Calculated properties

Mo<sub>2</sub>IrCo [I4/mmm] | r2SCAN | calculated band gap: 0.00 eV